First-principles data

At the HSE level, La₂S₂HF in P6̄m2 shows a Debye characteristic temperature from elastic data of 385.2 K. According to HSE, GaSe2 in P1 (+0.8% uniaxial strain along [100]) has a conduction-band effective mass of 0.24 m₀. At the r²SCAN level, Mg₃CdZn₃O₇ in R3m shows a volume of 12 Å3/atom. At the r²SCAN level, YTiVIr₂ in I4̄m2 (cell parameters taken from YTiNbIr₂) shows a mean nearest-neighbour distance of 2.697 Å and an average distance from the V site to its 4 nearest neighbors of 2.535 Å. According to HSE, delafossite YCuO₂ in R3̄m (+2% isotropic strain within the (0001) plane) has a volume of 16 Å3/atom. According to GGA-PBEsol, ordered Cs₁.₅K₁.₅As in R3̄m has a ΔEf of -0.2 eV atom⁻¹. At the r²SCAN level, Y₄BSeS₂ in P2/m shows a density of electronic states g(E) within roughly 0.4 eV on either side of the Fermi level of 0.276 states/eV per atom and a ΔE relative to the Cmmm configuration of 43.13 meV/atom. As measured, unstrained VB2 (C32 (AlB2 type), P6/mmm) has a = 2.998, c = 3.055 Å. As measured, unstrained VB2 (hexagonal, P6/mmm) has a density of 5.1 g/cm³ (X-ray). According to r²SCAN, AlB2-type vanadium diboride in P6/mmm (-1.6% isotropic strain within the (0001) plane) has a cell length a of 2.939 Å, a c of 3.041 Å, a theoretical density of 5.295 g/cc, a mean nearest-neighbour distance of 1.891 Å, a distance from boron to the closest atom in its first coordination shell of 1.697 Å and a distance from B to its farthest first-shell neighbor of 1.697 Å.